Simulation summary

Ba<sub>2</sub>CuMnP<sub>4</sub>O<sub>14</sub> (P1, #1) was studied in r2SCAN+U, where its largest magnetic moment from the spin density integrated over an atomic sphere equals 4.16 μB. Within r2SCAN meta-GGA, intermetallic Zn<sub>5</sub>Al (Cmmm, #65) is found to have a reflectance at 450 nm of 74 %, a reflectance at 550 nm of 83 %, a reflectance at 633 nm of 95 % and a reflectance at 650 nm of 96 %.